GGA-PBEsol gives the (110) surface of In in Im-3m (13.1 Å film) a surface energy of 0.5 J/m². As measured, In (I4/mmm) has a mean surface energy of 0.674 J/m² (high temperature, near melting point).

PET-OMAD-S (machine-learned potential) gives antifluorite Li$_{2}$Se(111) in Fm$\bar{3}$m (17.4 Å thick layer) a surface energy of 0.3 J/m².

GGA-PBE predicts that sphalerite ZnTe(110) (8.7 Å thick layer) has a surface energy of 0.2 J/m². As measured, the (110) surface of ZnTe (F-43m) has a surface energy of 0.56 J/m² ((110) face, fracture energy, fracture experiments).

MS2 gives the (110) surface of Cs2GeF6 in Fm-3m (13.0 Å film) (remark: doubtful: it includes the strain energy of another functional's geometry) a surface energy of 0.1 J/m².

LDA predicts that Ge$_{3}$C(11$\bar{2}$0) in P3m1 (7.1 Å thick layer) has a surface energy of 0.6 J/m².

GGA-PBE predicts that GaAlO$_{3}$(11$\bar{2}$0) in R$\bar{3}$ (9.8 Å thick layer) (remark: doubtful: it includes the strain energy of another functional's geometry) has a surface energy of 1.7 J/m².

GGA-PBE predicts that Ni$_{2}$GeSi(001) in P2$_{1}$ (4.6 Å thick layer) (remark: doubtful: it includes the strain energy of another functional's geometry) has a surface energy of 0.6 J/m².

PW91 predicts that tetragonal SnP(100) (9.7 Å thick layer) (remark: doubtful: it includes the strain energy of another functional's geometry) has a surface energy of 0.6 J/m².

CHGNet 0.3.0 (machine-learned potential) predicts that NiFe(001) in Cccm (6.2 Å thick layer) has a surface energy of 1.6 J/m².

MACE-MPA-0+D3(BJ) (machine-learned potential) gives CdSbS$_{2}$Br(010) in C2/m (3.9 Å thick layer) a surface energy of 0.3 J/m².

LDA (VWN) gives GaAl(100) in Aem2 (4.6 Å thick layer) (remark: doubtful: it includes the strain energy of another functional's geometry) a surface energy of 0.9 J/m².

PET-OMAD-S (machine-learned potential) predicts that Re$_{2}$B(101) in I4/mcm (5.2 Å thick layer) has a surface energy of 3.4 J/m².

LDA predicts that Ga$_{3}$PAsSb(11$\bar{2}$0) in P3m1 (6.0 Å thick layer) has a surface energy of 0.7 J/m².

PET-OMat-S (machine-learned potential) gives the (101) surface of SrFe2As2 in I4/mmm (11.3 Å film) a surface energy of 0.9 J/m².

vdW-DF-C09 gives rock salt MnO(001) (17.4 Å thick layer) (remark: not the ground state; doubtful: it includes the strain energy of another functional's geometry) a surface energy of 1.0 J/m².

SCAN gives the (010) surface of CsI3 in Pnma (10.2 Å film) (remark: doubtful: it includes the strain energy of another functional's geometry) a surface energy of 0.1 J/m².